With r²SCAN+rVV10, we obtain for yttrium-doped wurtzite GaN (33.3% of cation sites) ((0001) thin film, in-plane biaxial strain +2%, one Ga$_{32}$Y$_{16}$N$_{48}$ quasirandom supercell, homogeneous ferroelectric switching along the path through the planar h-BN-like configuration) a spontaneous polarization (half the charge switched along c) of 95.3 μC/cm², a mean travel of the anions relative to the cations of 1.035 Å and an effective charge of an anion over its travel of -3.10 e.

With DFT (r2SCAN), we obtain for wurtzite GaN with B on 4.17% of the cation sites ((0001) film at +3% biaxial strain, one quasi-random Ga46B2N48 cell, uniform polarization reversal through the layered hexagonal structure) a spontaneous polarization (half the charge switched along c) of 125.5 μC/cm².